Calculated properties

## orthorhombic Co4AlIn2Ge (Pmmm)
DFT-LDA results
density of states within about 0.2 eV of the Fermi level: 0.644 states/eV per atom
spin polarisation near the Fermi level: 21.78 %
largest spin moment on one atom: 0.510 μB

## hexagonal AuAg3 (P-6m2)
LDA+SOC results
density of states within about 0.2 eV of the Fermi level: 0.298 states/eV per atom
mean Fermi velocity: 12.17 10⁵ m/s

## Y2IrSi (Amm2)
GGA-PBEsol results
density of states within about 0.2 eV of the Fermi level: 0.682 states/eV per atom
mean Fermi velocity: 3.115 10⁵ m/s

## cubic TaCu2In (Fm-3m), using the TaOs2In cell parameters
DFT-LDA results
density of states within about 0.2 eV of the Fermi level: 0.532 states/eV per atom
mean Fermi velocity: 3.390 10⁵ m/s

## cubic V6GaSb (Pm-3), using the V6SnSb cell parameters
HSEsol+SOC results
density of states within about 0.2 eV of the Fermi level: 0.952 states/eV per atom

## MgCdPd3Si (R3m), +0.8% uniaxial strain along [1-100]
DFT-LDA results
density of states within about 0.2 eV of the Fermi level: 0.218 states/eV per atom

## trigonal Ge6SiC (P3m1), ε_biax = -0.75% in the (0001) plane
GGA-PBEsol results
density of states within about 0.2 eV of the Fermi level: 0.096 states/eV per atom
energy relative to the unstrained cell: 1.286 meV/atom
mean in-plane stress, positive in tension: -1.431 GPa

## trigonal V2MoS5Te (P3m1), using the W2MoS5Te cell parameters
N12 results
density of states within about 0.2 eV of the Fermi level: 0.510 states/eV per atom
spin polarisation near the Fermi level: -38.83 %
largest spin moment on one atom: 0.680 μB

## trigonal BaYZn2Ge2 (P-3m1), using the BaCaZn2Ge2 cell parameters
HSE results
density of states within about 0.2 eV of the Fermi level: 0.541 states/eV per atom

## rhombohedral zirconium ditelluride (R-3m), ε_biax = -1% in the (0001) plane
HSE06+D3(BJ) results
density of states within about 0.2 eV of the Fermi level: 0.222 states/eV per atom
mean Fermi velocity: 6.248 10⁵ m/s
energy relative to the unstrained cell: 1.755 meV/atom
mean in-plane stress, positive in tension: -0.818 GPa

## hexagonal TaRhCo (P63/mmc), (0001) plane strained biaxially by +3%, remaining dimensions unchanged
rSCAN results
density of states within about 0.2 eV of the Fermi level: 0.989 states/eV per atom
energy relative to the unstrained cell: 46.90 meV/atom
mean in-plane stress, positive in tension: 17.04 GPa

## tetragonal Ba2CuO2F2 (I4/mmm), strained +5.4% in shear between [110] and [001]
TM results
density of states within about 0.2 eV of the Fermi level: 0.107 states/eV per atom

## trigonal Sc3Pt2 (P-3m1)
r²SCAN results
density of states within about 0.2 eV of the Fermi level: 0.491 states/eV per atom

## tetragonal NbSi4C5 (I-4m2)
MS2 results
density of states within about 0.2 eV of the Fermi level: 0.276 states/eV per atom

## tetragonal Ir3Si2Al (P4/mmm)
r²SCAN results
density of states within about 0.2 eV of the Fermi level: 0.231 states/eV per atom

## tetragonal Rh5Zn (P4/mmm)
DFT-LDA results
density of states within about 0.2 eV of the Fermi level: 1.191 states/eV per atom

## orthorhombic TaCoIrAl (Pmmm)
WC results
density of states within about 0.2 eV of the Fermi level: 0.737 states/eV per atom
mean Fermi velocity: 3.514 10⁵ m/s
spin polarisation near the Fermi level: 22.05 %
largest spin moment on one atom: 0.488 μB

## cubic trichromium silicide (Fm-3m), -1.6% uniaxial deformation along [001]
r²SCAN results
remark: doubtful
density of states within about 0.2 eV of the Fermi level: 0.625 states/eV per atom
mean Fermi velocity: 2.533 10⁵ m/s
spin polarisation near the Fermi level: -99.97 %
largest spin moment on one atom: 2.008 μB
energy relative to the unstrained cell: 1.814 meV/atom
uniaxial stress, positive in tension: -3.175 GPa

## FeCuZn6 (P4/mmm)
LDA (VWN) results
remark: not the ground state
density of states within about 0.2 eV of the Fermi level: 0.482 states/eV per atom
spin polarisation near the Fermi level: -40.81 %
largest spin moment on one atom: 1.916 μB

## tetragonal AgRhPt2Al4 (P4mm)
GGA-PBEsol results
density of states within about 0.2 eV of the Fermi level: 0.346 states/eV per atom

## trigonal SnGe (P-3m1), at 4 gigapascals
GGA-PBEsol results
density of states within about 0.2 eV of the Fermi level: 0.240 states/eV per atom
mean Fermi velocity: 5.009 10⁵ m/s
Drude plasma energy (mean over directions): 2.893 eV
Drude plasma energy (in the basal plane): 3.166 eV
Drude plasma energy (along c): 2.249 eV
resistivity times mean free path, ρλ (mean over directions): 36.63 10⁻¹⁶ Ω m²

## tetragonal V5Pd (P4/mmm)
GGA-PBEsol results
density of states within about 0.2 eV of the Fermi level: 1.077 states/eV per atom
shear modulus (Hill average): 41.42 GPa
Young's modulus (Hill average): 116.3 GPa
elastic constant C11: 292.1 GPa
elastic constant C12: 167.9 GPa
elastic constant C13: 152.1 GPa

## cubic NbCo4Ag (F-43m)
rMS-RPBEl results
density of states within about 0.2 eV of the Fermi level: 1.095 states/eV per atom
spin polarisation near the Fermi level: -50.40 %
largest spin moment on one atom: 1.423 μB

## Hf3S4Te2 (C2/m), +2% biaxial strain in the (100) plane, other dimensions held
DFT-LDA results
density of states within about 0.2 eV of the Fermi level: 0.149 states/eV per atom